Calculated properties

PBE0-D3(BJ) predicts that gaseous V(OH)4 has a dipole moment of 2.14 D, a highest occupied molecular orbital (HOMO) energy of -6.89 eV, a calculated energy difference between the LUMO and the HOMO of 4.70 eV, a zero-point vibrational energy (ZPVE) of 142.4 kJ mol⁻¹, a S⦵(298 K) of 359 J/(mol K) and a harmonic vibrational frequency of the most intense IR band of 3882 1/cm.